Calculations on Fe1 Ge3 Ir4 Sr2 (P$\bar{4}$m2, tetragonal) with PBEsol yield a theoretical energy band gap of 0.00 eV.

Calculations on MgAlNO (Pmc21) with PBEsol yield a theoretical energy band gap of 2.75 eV.